Q: What does linear response in r2SCAN give for Ti4Rh7Si6 (space group Im-3m)?
A: The EPC constant λ is 0.32.

Q: What does linear response in r2SCAN give for Dy3P2Se (space group P-3m1)?
A: The EPC constant λ is 0.18.

Q: What does linear response in r2SCAN give for RbAg₂In₉ (space group I4₁/amd)?
A: The EPC constant λ is 1.36.

Task: estimate the linear response in r2SCAN result for NiBe₄Al (space group F4̄3m).
Answer: EPC constant λ 0.25

Q: What does linear response in r2SCAN give for Ba2RhCu (space group P63/mmc)?
A: The EPC constant λ is 0.09.

Task: estimate the linear response in r2SCAN result for Y2SCl2 (space group R-3m).
Answer: EPC constant λ 0.73

Task: estimate the linear response in r2SCAN result for Y₄ThAs₅ (space group I4/m).
Answer: EPC constant λ 0.16

Task: estimate the linear response in r2SCAN result for NdRu₃B₂ (space group P6/mmm).
Answer: EPC constant λ 0.63

Task: estimate the linear response in r2SCAN result for Hf3TaAl2C2 (space group P3m1).
Answer: EPC constant λ 0.34

Q: What does linear response in r2SCAN give for rock-salt tantalum carbide (space group Fm3̄m)?
A: The EPC constant λ is 0.96.
As measured, it has an electron–phonon coupling constant of 0.62.

Q: What does linear response in r2SCAN give for LaNiGe₂ (space group Cmcm)?
A: The EPC constant λ is 0.40.

Q: What does linear response in r2SCAN give for InZr₃N₂ (space group P6₃/mmc)?
A: The EPC constant λ is 0.69.

Task: estimate the linear response in PBEsol result for YO (space group Fm-3m).
Answer: EPC constant λ 1.02

Task: estimate the linear response in r2SCAN result for ZrNbC₂ (space group R3̄m).
Answer: EPC constant λ 0.642

Q: What does linear response in PBEsol give for Zr₆PdZn (space group Pm3̄)?
A: The EPC constant λ is 0.94.

Task: estimate the linear response in r2SCAN result for TbPd₂Cu₃ (space group P6/mmm).
Answer: EPC constant λ 0.19

Q: What does linear response in r2SCAN give for Pr₄Ge₂I₃ (space group P3̄m1)?
A: The EPC constant λ is 0.24.

Q: What does linear response in r2SCAN give for La₃ZrO (space group Pm3̄m)?
A: The EPC constant λ is 0.68.

Q: What does linear response in r2SCAN give for V₃Mo₃Si₂ (space group R32)?
A: The EPC constant λ is 0.35.

Task: estimate the linear response in r2SCAN result for In2Se (space group P-3m1).
Answer: EPC constant λ 0.70

Q: What does linear response in r2SCAN give for NiIrSi (space group F4̄3m)?
A: The EPC constant λ is 0.18.

Q: What does linear response in r2SCAN give for Ti2InN (space group P63/mmc) (spin-orbit: if heavy)?
A: The EPC constant λ is 0.45.

Task: estimate the linear response in r2SCAN result for Lu₃CO₂ (space group C2/c).
Answer: EPC constant λ 0.34

Task: estimate the linear response in r2SCAN result for ErCu2In (space group Fm-3m).
Answer: EPC constant λ 0.35

Q: What does linear response in r2SCAN give for ZnAl (space group R3̄m)?
A: The EPC constant λ is 0.43.

Q: What does linear response in r2SCAN give for ScMgMo (space group P4/nmm)?
A: The EPC constant λ is 0.33.

Q: What does linear response in r2SCAN give for KSrNb₂O₆ (space group P4/mmm) (spin-orbit: if heavy)?
A: The EPC constant λ is 0.25.

Q: What does linear response in r2SCAN give for Zr₂BN (space group Cmcm)?
A: The EPC constant λ is 0.43.

Q: What does linear response in r2SCAN give for orthorhombic molybdenum nickel boride?
A: The EPC constant λ is 0.246.

Task: estimate the linear response in r2SCAN result for LaNbSi3 (space group P63/mmc).
Answer: EPC constant λ 0.66

Task: estimate the linear response in r2SCAN result for yttrium dodecaboride (space group Fm3̄m).
Answer: EPC constant λ 0.28

Q: What does linear response in r2SCAN give for LiSc₃Ru₂ (space group P3̄m1) (spin-orbit: if heavy)?
A: The EPC constant λ is 0.26.